With PET-OMAD-S (machine-learned potential), we obtain for CsKTe$_{3}$ (Cmc2$_{1}$) a Hill shear modulus of 8.09 GPa, a Young's modulus (Voigt–Reuss–Hill average) of 20.81 GPa, an ω$_{max}$(Γ) of the simulation cell of 157.6 cm-1, a Poisson's ratio from the Hill-averaged bulk and shear moduli of 0.287, a longitudinal wave speed c$_{L}$ in a polycrystal of 2.416 km s⁻¹ and an isotropic aggregate V$_{S}$ of 1.321 km s⁻¹.
Calculations on a neutral In vacancy (9-fold site) in Sr2In (P31m) (27-atom cell) with optB88-vdW yield a density of states N(E) averaged over approximately E$_{F}$ ± 0.4 eV of 0.913 states/eV per atom.
Calculations on a neutral V$_{Nb}$ center in Sr$_{3}$Nb$_{4}$O$_{12}$ (Im$\bar{3}$) (38-atom simulation cell, with respect to the elemental phases) with HSE06 hybrid DFT (remark: doubtful: it includes the strain energy of another functional's geometry) yield a defect formation enthalpy ΔH$_{f}$ of 7.2 eV.
With HSE06 hybrid DFT, we obtain for a neutral N$_{i}$ center in Sc$_{4}$ZrCu (P4/mmm) (supercell of 24 atoms) a density of states N(E) averaged over approximately E$_{F}$ ± 0.4 eV of 0.766 states/eV per atom.
Calculations on Hf$_{3}$Zr$_{3}$B$_{3}$N$_{2}$ (Cm) with r2SCAN meta-GGA yield a V/N of 14 Å³/atom.
With r2SCAN+rVV10, we obtain for a neutral W$_{Co}$ center (next to 4 Al, 4 Co and 4 W) in TiWCo$_{3}$Al$_{3}$ (P$\bar{4}$m2) (supercell of 32 atoms) a density of states N(E) averaged over approximately E$_{F}$ ± 0.4 eV of 0.573 states/eV per atom, a spin polarization P close to the Fermi level of -26.38 %, a net μ$_{spin}$ per cell of 21.16 μ_B and a maximum local spin moment of 1.821 μ_B.
With DFT-LDA, we obtain for the (110) facet of CuIn$_{3}$ (P2$_{1}$/m) (3.5 Å thin film) a work function of 4.2 eV.
With HISS, we obtain for Hf$_{5}$C$_{4}$N (C2/m) a computed electronic band gap of 0.0 eV.